DFT results

We ran HSE06 on r²SCAN geometries on a Zn atom (neighbours O at 1.96, 1.97, 2.03, 2.09 and 2.35 Å; nearest metal Zn at 2.95 Å; 2.41 Å from the defect) at interstitial H (charge +1; as a hydroxyl; nearest metals Zn at 2.2 Å, Zn at 2.4 Å, Zn at 2.5 Å, In at 2.6 Å and In at 2.7 Å) in a-InZnO (In:Zn = 1:1) (remark: such values missed their lab check; a learned potential made the glass; includes a lasting rearrangement of the glass) and found that its ⁶⁷Zn quadrupole coupling C_Q (eQV_zz/h) is 25.1 MHz and its quadrupole asymmetry parameter η is 0.38.

We ran HSE06 on r²SCAN geometries on a Zn atom (bonded to 4 O; 3.69 Å from the defect) at an O vacancy holding two H (charge +2; as one H on metal and a hydroxyl; the missing O was bonded to 3 In; nearest metals In at 2.1 Å, In at 2.2 Å, In at 2.9 Å, Zn at 3.5 Å and In at 3.6 Å) in a-InZnO (In:Zn = 1:5) (remark: such values missed their lab check; a learned potential made the glass) and found that its ⁶⁷Zn quadrupole coupling C_Q (eQV_zz/h) is -18.8 MHz.